Calculations on a film of tetragonal Ba₂ZnN₂(001) on orthorhombic BiInO₃(110) with r²SCAN+rVV10 with HSE06 band edges yield a band offset VBM(film) − VBM(substrate) of 1.52 eV.

Calculations on interstitial O at the TiN(111)/Si(111) interface (1.95×10¹⁴ per cm²) with r²SCAN (remark: another sort of site lies lower; the contact is strongly strained; a lone dopant may differ; an idealized interface; this method failed its lab check) yield an energy of the interstitial configuration in the interior of silicon, measured from the primary interface site of 1.02 eV, an E(interstitial at interface) − E(main interface site) of 0.00 eV, an energy difference between the Si-substitutional interface site and the main interface site (former minus latter) of -0.17 eV and a relative energy of an interstitial in the bulk of TiN (main interface site as zero) of 6.55 eV.

Calculations on the Ba(110)/SiC(110) (zinc blende type) interface with r²SCAN+rVV10 yield a vertical distance across the interface of 2.10 angstrom.

With r²SCAN+rVV10, we obtain for the hexagonal GaN(112̄0)/monoclinic HfZrO₄(102̄) [ferroelectric hafnia (210)] interface an ideal work of separation of 1.62 J/m2, a shortest interfacial contact distance of 1.90 angstrom and a potential step due to the interface dipole of 0.70 eV.

With r²SCAN+rVV10, we obtain for the fcc Ag(111)/cubic MnS(100) interface a shortest interfacial contact distance of 2.77 angstrom and a potential step due to the interface dipole of 0.58 eV.

Calculations on the N-terminated diamond(001)/ScRh interface with r²SCAN yield a specific interfacial energy of 1.68 J/m2.

Calculations on the 4H-SiC–a-In₂O₃ interface with r²SCAN with hybrid band edges (remark: a learned potential made the glass) yield a band offset VBM(semiconductor) − VBM(insulator) of 2.187 eV.

Calculations on the Re(0001)/X1 oxyorthosilicate-type La₂SiO₅(100) interface with r²SCAN+rVV10 yield a vertical distance across the interface of 2.24 angstrom.

With r²SCAN+rVV10, we obtain for P-3m1 SrMg2Bi2(10-11) on P-3m1 Sm2O2Se(01-11) an ideal work of separation of 0.71 J/m2, a shortest interfacial contact distance of 1.97 angstrom and a potential step due to the interface dipole of 0.31 eV.

Calculations on cubic LaN(100) contacted by trigonal TiTe₂(0001) with r²SCAN+rVV10 with HSE06 band edges (remark: this method failed a lab check: a barrier's change between two metals on one substrate) yield an n-type Schottky barrier of 0.27 eV and a p-type Schottky barrier of 0.37 eV.

Calculations on a film of monoclinic Ca₃V₂O₈(100) on tetragonal HfO₂(001) with r²SCAN+rVV10 with HSE06 band edges yield a band offset VBM(film) − VBM(substrate) of 0.25 eV and a band offset CBM(film) − CBM(substrate) of -1.05 eV.

With r²SCAN with HSE06 band edges, we obtain for TiOs on Ga2AsSb(001) (remark: this method failed its lab check) an n-type Schottky barrier of 0.29 eV and a p-type Schottky barrier of 0.12 eV.

With r²SCAN+rVV10 with HSE06 band edges, we obtain for a film of orthorhombic RuP₂(010) on hexagonal GaN(112̄0) a band offset VBM(film) − VBM(substrate) of 0.87 eV and a band offset CBM(film) − CBM(substrate) of -1.28 eV.

With r²SCAN+rVV10 with HSE06 band edges, we obtain for the Zr(0001)/fluorite-type BaF₂(110) interface an n-type Schottky barrier of 2.24 eV.

With r²SCAN+rVV10 with HSE06 band edges, we obtain for a film of tetragonal InGaAs₂(112) [zincblende (110)] on trigonal CaMg₂N₂(101̄1) a band offset VBM(film) − VBM(substrate) of 0.38 eV and a band offset CBM(film) − CBM(substrate) of -2.37 eV.

Calculations on trigonal SrMg₂As₂(101̄1) contacted by tetragonal Nb₄O₅(101) with r²SCAN+rVV10 with HSE06 band edges (remark: this method failed a lab check: a barrier's change between two metals on one substrate) yield an n-type Schottky barrier of 0.73 eV and a p-type Schottky barrier of 1.13 eV.

With HSE06+SOC, we obtain for the ZnTe/InAs heterojunction, strained to InAs (110) (remark: this method failed a lab check: barrier for electrons) a band offset CBM(second layer) − CBM(first layer) of -1.567 eV.

With r²SCAN, we obtain for the AlN(0001)/Mg₂Y interface a specific interfacial energy of 0.77 J/m2.

With HSE06+SOC, we obtain for the Ge/Al₀.₃₇₅Ga₀.₆₂₅As heterojunction, strained to Ge (110) a band offset VBM(first layer) − VBM(second layer) of 0.839 eV, a computed band gap of the first layer of 0.716 eV and a computed band gap of the second layer of 1.813 eV.

With r²SCAN+rVV10 with dielectric-dependent hybrid r²SCAN band edges, we obtain for F-43m AlSb(100) on F-43m CdSe(100), fit 3 a band offset VBM(film) − VBM(substrate) of 1.02 eV.

With r²SCAN+rVV10, we obtain for the Os(0001)/δ-MoN-type MoN(101̄0) interface an ideal work of separation of 3.62 J/m2, a W_adh (upper limit 2 × metal surface energy) of 3.62 J/m2, a θc of 90 deg and a vertical distance across the interface of 1.88 angstrom.

Calculations on the rhombohedral MgTiO₃(011̄2)/monoclinic HfZrO₄(102̄) [ferroelectric hafnia (210)] interface with r²SCAN+rVV10 yield an ideal work of separation of 1.95 J/m2, a shortest interfacial contact distance of 1.87 angstrom and a potential step due to the interface dipole of -0.26 eV.

Calculations on the CuPd(110)/rutile-type OsO₂(110) interface with r²SCAN+rVV10 yield an ideal work of separation of 1.93 J/m2, a W_adh (upper limit 2 × metal surface energy) of 1.93 J/m2, a θc of 91 deg and a vertical distance across the interface of 1.62 angstrom.

With r²SCAN+rVV10, we obtain for the Mo(110)/ZrO2-ended cubic perovskite-type BaZrO₃(001) interface (remark: this method failed a lab check: a work of adhesion's change between two substrates) an ideal work of separation of 1.63 J/m2, a W_adh (upper limit 2 × metal surface energy) of 1.63 J/m2 and a θc of 121 deg.